Computed values

Crystal	Symmetry	System	Functional	Remark	Result
cubic InP	F4̄3m	carbon–tin defect pair (C_P–Sn_In), most stable geometry for each charge state	r²SCAN	-	lowest principal value of the elastic dipole (positive if it expands the crystal) (charge 0) -10.1 eV; middle principal value of the elastic dipole (positive if it expands the crystal) (charge 0) -9.5 eV; highest principal value of the elastic dipole (positive if it expands the crystal) (charge 0) -9.5 eV
ZrHfO₄	Pc	substitutional germanium impurity at the hafnium site, net magnetization 1 μB (q = +1), 0 μB (q = 0)	HSE	from an extrapolated curve; such values missed their lab check	relaxation energy (charge +1, from the geometry of charge 0) 1.17 eV; Huang Rhys factor (charge +1, from the geometry of charge 0) 37
oxygen vacancy near the a-HfO₂/a-Al₂O₃ interface	-	at a depth of 1.9 Å in amorphous Al₂O₃ from interface 1, 3-fold coordinated by Al, E_F = E_VBM of a-HfO₂, relative to molecular O₂	HSE	one site in one model; not checked against measurements	formation energy (charge +1) 2.50 eV; formation energy (charge 0) 5.96 eV
β-Si₃N₄(0001) functionalized with 6.0 NH₂ and 6.0 NH per square nanometer	-	reaction N-H* + Ge(OEt)4 → N-Ge(OEt)3* + EtOH (first ligand exchange), A_cell = 1.50 nm²	transition-state theory on HSE06-D3(BJ)//r2SCAN+rVV10	r2SCAN+rVV10 missed its lab check on barriers	log10 of the rate constant of crossing the barrier in s⁻¹ (from the adsorbed state, 100 °C) 6.7; log10 of the rate constant of crossing the barrier in s⁻¹ (from the adsorbed state, 200 °C) 8.0; log10 of the rate constant of crossing the barrier in s⁻¹ (from the adsorbed state, 300 °C) 8.9; log10 of the rate constant of crossing the barrier in s⁻¹ (from the adsorbed state, 400 °C) 9.5
(2×1) Si(100) with one chlorine atom chemisorbed on each atom of the surface dimers	-	etch step (*Si)SiCl3 + H2O(g) → *SiH + SiCl3(OH)(g) (H2O breaking the last Si-Si back bond; once the site has reacted with 2 Cl2), A_cell = 1.18 nm²	HSE06-D3(BJ)//r2SCAN+rVV10	r2SCAN+rVV10 missed its lab check on barriers; includes the strain of a crowded layer; the saddle covers only part of the step; the saddle may be that of another motion	activation barrier (from the adsorbed state) 0.63 eV; transition-state energy (relative to the separated reactants) 0.52 eV; overall barrier (largest rise from any state to a later one, desorption included) 0.63 eV
NbC	Fm3̄m	Cr impurity, Δμ_i ≤ 0 and vacancy E_f ≥ 0 as the only bounds on the rich limits, no limits from other compounds	r²SCAN	not checked against measurements; this route is in doubt	equilibrium activation energy of diffusion as an interstitial, from its most stable site (Nb-rich) 6.96 eV; equilibrium activation energy of diffusion as an interstitial, from its most stable site (C-rich) 7.02 eV
Au	Fm-3m	Si on Au's site	RPBE on r2SCAN geometries	not checked against measurements	solution energy (against bulk Si) 0.81 eV
amorphous InGaZnO_x (In/Ga/Zn molar ratio 3/1/2)	-	O atom (bonded to 1 In and 2 Ga; 2.68 Å from the defect) at an O vacancy with one H 2.8 Å away (charge -1; as H on metal; the missing O was bonded to 2 In, 1 Ga and 1 Zn; the metals nearest to the vacant site are In at 1.5 Å, In at 2.1 Å, Zn at 2.2 Å, Ga at 2.2 Å and Ga at 3.4 Å)	r²SCAN	such values missed their lab check; a learned potential made the glass; metals trap two of the electrons, and in HSE06 such forms are almost never as stable as charge +1	quadrupole coupling C_Q of ¹⁷O 5.23 MHz; field-gradient asymmetry η 0.85
the reaction HCOOH* → COOH* + H* on Ru(0001) precovered with 5.9 O per nm²	-	1.02 nm² cell	optB88-vdW//rev-vdW-DF2	the same calculation in rev-vdW-DF2 missed its lab check on clean surfaces' barriers; the barrier may be too high, as the path starts above the reactants' lowest state; any barrier to entering the layer is left out	energy of the transition state relative to the gas-phase reactant -0.06 eV
the reaction SiH2I* → SiHI* + H* on Si-terminated HfSi(210) (axes b < c < a)	-	-	rev-vdW-DF2	this method missed its lab check; the barrier may be far too high, as the path may not begin at the reactant's lowest pose	activation barrier from the adsorbed reactant 0.45 eV
amorphous ZrSiO4	-	one H2O molecule, at one cell's lowest site, centred 2.39 Å from the nearest atom of the undisturbed glass, closest contact H to O 2.00 Å, at rest	r2SCAN+rVV10	a learned potential made the glass; bonds of the glass change; for the intact gas, which may also react with the glass	Bader charge of the molecule 0.05 e; longest bond length in the molecule 0.977 Å; largest displacement of an atom of the glass 0.46 Å; strain energy of the glass 0.56 eV
a-SiO₂ with 4.1 OH/nm²	-	etch step (*O)3Si(OH) + HF(g) → (*O)3SiF + H2O(g) (HF replacing OH), initial first coordination shell of one Si: four O neighbors at 1.60, 1.63, 1.64, 1.64 Å, in-plane cell area 1.45 nm²	transition-state theory on HSE06-D3(BJ)//r2SCAN+rVV10	r2SCAN+rVV10 missed its lab check on barriers; one patch of a glass that a learned potential made; one site of one small amorphous model; the surface is metastable, as it has a lower form	log10 of the rate constant of crossing the barrier in s⁻¹ (from the adsorbed state, 25 °C) -9.8; log10 of the rate constant of crossing the barrier in s⁻¹ (from the adsorbed state, 250 °C) -0.4; log10 of the rate constant of crossing the barrier in s⁻¹ (from the adsorbed state, 600 °C) 4.7
amorphous InGaZnO_x (In/Ga/Zn molar ratio 3/2/1)	-	In atom (bonded to 5 O; to 6 O without the defect; 2.38 Å from the defect) at an O vacancy holding one H (charge -1; as H on metal; the missing O was bonded to 1 In, 1 Ga and 2 Zn; nearest metals Ga at 1.8 Å, Zn at 1.8 Å, In at 2.4 Å, Zn at 2.4 Å and Ga at 2.6 Å)	r²SCAN	such values missed their lab check, which had only other elements; a learned potential made the glass; it may ionize in a larger cell; metals trap two of the electrons, and in HSE06 such forms are almost never as stable as charge +1	quadrupole coupling C_Q of ¹¹⁵In -143 MHz; field-gradient asymmetry η 0.56
C	Fd3̄m	magnesium–oxygen defect pair (Mg_C–O_C), charge -1, spin 1/2, about Cs symmetry, nucleus: Mg with 1 O at 1.75 Å and 10 C at 1.84 to 2.56 Å, part of the defect, 2.55 Å from the atom with the most spin	DD-PBE0 on HSE06 geometries	-	quadrupole coupling eQVzz/h of ²⁵Mg 15.6 MHz; net spin on the atom (in its Voronoi cell) 0.008 electrons
rutile SnO2	P42/mnm	Ni on Sn's site, charge -2, spin 1, about D2h symmetry, nucleus: Sn with 6 O at 1.99 to 2.09 Å, 3.67 Å from the atom with the most spin, mean of 4 alike	HSE	the isotropic part lacks core polarization	principal ¹¹⁹Sn hyperfine value (smallest in size) -20.7 MHz; principal ¹¹⁹Sn hyperfine value (middle in size) -21.7 MHz; principal ¹¹⁹Sn hyperfine value (largest in size) -25.4 MHz
Ta at the coincidence interface of Ir(111) with Ta-terminated WC-type TaN(0001)	-	A = 1.02 nm² per solute, coincidence lattice of 16:13 surface meshes, azimuthal rotation 13.9°, TaN strained by 2.7% and 2.7%	GGA-PBEsol	not checked against measurements; an idealized interface, with no sites tried inside the TaN	segregation energy from a substitutional site in bulk Ir (negative if bound) (most stable site) 0.09 eV
monoclinic HfO2	P21/c	In on Hf's site next to interstitial H, net spin 1 μB at charge +1 and 0 μB at charge 0	HSE06 + one-dimensional multiphonon theory	the host also self-traps holes; from an extrapolated curve; such values missed their lab check badly, and real capture can be far faster	direct multiphonon capture cross-section at 300 K (hole capture at charge 0) 3.4e-16 cm²; direct multiphonon capture cross-section at 150 K (hole capture at charge 0) 5.2e-17 cm²; direct multiphonon capture cross-section at 450 K (hole capture at charge 0) 8.5e-16 cm²; direct multiphonon capture coefficient at 300 K (hole capture at charge 0) 2.2e-09 cm³/s; activation energy of the capture cross-section near 300 K (hole capture at charge 0) 0.07 eV
sinoite (Si₂N₂O)	-	boron–fluorine defect pair (B_Si–F_O), charge -1, spin 1/2, about C1 symmetry, nucleus: F with 1 Si at 1.69 Å, part of the defect, 1.69 Å from the atom with the most spin	r2SCAN on HSE06 geometries	this charge is never the stable one	net spin on the atom (in its Voronoi cell) 0.116 electrons
gaseous WCl5(NiPr2)	-	name: pentachloro(diisopropylamido)tungsten	binary-encounter-Bethe (BEB) theory on G0W0 levels//ωB97X-D3(BJ)	not checked against measurements	total electron-impact ionization cross section at 70 eV 42.2 Å²; total electron-impact ionization cross section at 100 eV 40.6 Å²; total electron-impact ionization cross section at 200 eV 31.6 Å²; total electron-impact ionization cross section at 500 eV 18.3 Å²; total electron-impact ionization cross section at 1000 eV 11.0 Å²
As on Sn's site in free-standing monolayer 1T-SnSe2	-	-	r2SCAN+rVV10	-	most stable charge with Fermi level in mid gap 0.00 e
C dangling bond (backed by three C) with added H near the interface of SiO2 on diamond(111)	-	0.9 Å into the diamond from interface 1	r²SCAN	one site in one model; a lower structure may be missing; not checked against measurements	binding energy (positive if bound) relative to a free H atom (charge 0 before and after) 4.47 eV; binding energy (positive if bound) relative to a free H atom (Fermi level at the VBM of diamond) 4.47 eV; binding energy (positive if bound) relative to a free H atom (Fermi level at mid-gap of diamond) 4.47 eV; binding energy (positive if bound) relative to a free H atom (Fermi level at the CBM of diamond) 2.77 eV
diffusion of the pair of substitutional Mg and a vacancy on Al sites along the Σ5 (310)[001] symmetric tilt grain boundary in CsCl-type IrAl	-	-	GGA-PBEsol	not checked against measurements	segregation energy from the same defect in bulk IrAl (negative if bound) -0.12 eV
amorphous In-Zn mixed oxide with a molar In-to-Zn ratio of 2:1	-	O atom (bonded to 1 In and 3 Zn at 1.94 to 2.23 Å), defect-free quenched configuration #6	r2SCAN with semicore states	such values missed their lab check; a learned potential made the glass	quadrupole coupling C_Q of ¹⁷O -2.23 MHz
amorphous In-Ga mixed oxide with a molar In-to-Ga ratio of 2:1	-	O atom (bonded to 3 In and 1 Ga; 3.96 Å from the defect) at an O vacancy holding two H (charge 0; as two H on metals; the missing O was bonded to 2 In and 1 Ga; nearest metals Ga at 1.9 Å, In at 2.0 Å, In at 2.1 Å, In at 3.4 Å and In at 3.8 Å)	r²SCAN	such values missed their lab check; a learned potential made the glass; the structure isn't a minimum in HSE06; includes a lasting rearrangement of the glass; the sign means little, as η is near 1	quadrupole coupling C_Q of ¹⁷O -2.46 MHz; field-gradient asymmetry η 0.93
MoN	Pnma	carbon in an interstitial position, most stable site, C takes a site of N and pushes that atom out, C next to 6 Mo, host N displaced off the lattice sites, C taken from diamond	r²SCAN	not checked against measurements; the defect's cell may have distorted, which slightly raises its energy	solution energy (without zero-point energy) 3.29 eV
antipolar orthorhombic (Pbca) Hf0.5Zr0.5O2 with Y on 12.5% of the cation sites and compensating vacancies on 3.12% of the O sites	-	clamped to the polar phase's (111) plane at +2% biaxial strain, in its own lowest orientation, one quasi-random Hf14Zr14Y4O62 cell	r2SCAN+rVV10	-	effective coordination number of O 3.4; mean bond length of O 2.155 Å
pristine Cu(100)	-	surface Cu atom (bonded to 8 Cu, and to N of the adsorbate; 0.1 Å above the adsorbate-free surface's top heavy atom; one of 4 alike) beside intact adsorbed NO, adsorption density 0.99 nm⁻²	r2SCAN ΔSCF on r2SCAN+rVV10 geometries	-	core-level Cu 2p3/2 binding energy (from the Fermi level, calibrated to one measured line) 932.67 eV; core-level Cu 2p3/2 binding-energy shift (relative to the substrate's own line) -0.13 eV; initial-state part of the Cu 2p3/2 shift (relative to the substrate's own line) -0.15 eV; final-state (screening) part of the Cu 2p3/2 shift (relative to the substrate's own line) 0.02 eV
pristine W(110)	-	In atom (in C2H6In; bonded to 2 C, and to 4 W of the surface) of the adsorbed product of the step InMe3 → InMe2* + Me*, adsorption density 0.88 nm⁻²	r2SCAN ΔSCF on r2SCAN+rVV10 geometries	its lab check passed, but had no case like this; its calibration, in a metal, may not carry over; the product may have lower forms	core-level In 3d5/2 binding energy (from the Fermi level, calibrated to one measured line) 443.42 eV
Ge	Fd3̄m	S_Ge at the 30° Shockley partial, Burgers vector 1/6⟨112⟩, line along ⟨110⟩, glide plane (111), core structure: glide set, with its core atoms paired along the line, one defect per 16.1 Å of line	r²SCAN	this method missed its lab check in Si	binding energy to the dislocation (positive if they attract, Fermi level 0.09 eV above the valence band) 1.08 eV; binding energy to the dislocation (positive if they attract, Fermi level 0.23 eV above the valence band) 1.22 eV
elementary step cyclo[C(CH₃)CH₂CH₂CH₂CH₂]* → cyclo[C(CH₃)CH₂CH₂CH₂CH]* + H* on the Ir(100) surface	-	-	r2SCAN+rVV10//rev-vdW-DF2	not checked against measurements	reaction energy (each species adsorbed separately) -0.85 eV
gaseous Sr(O2CH)	-	name: (formato)strontium	binary-encounter-Bethe (BEB) theory on G0W0 levels//ωB97X-D3(BJ)	not checked against measurements	total electron-impact ionization cross section at 50 eV 9.58 Å²; total electron-impact ionization cross section at 70 eV 9.63 Å²; total electron-impact ionization cross section at 100 eV 9.11 Å²; total electron-impact ionization cross section at 200 eV 7.12 Å²; total electron-impact ionization cross section at 500 eV 4.19 Å²; total electron-impact ionization cross section at 1000 eV 2.54 Å²
B3 AlSb	-	substitutional gold impurity at the aluminum site	r2SCAN+rVV10	the spin is unsure	unpaired electrons (charge 0) 2; unpaired electrons (charge -1) 1; unpaired electrons (charge -2) 0.0; local moment on the Au atom (charge 0, in its PAW sphere) 0.22 μB; local moment on the Au atom (charge -1, in its PAW sphere) 0.12 μB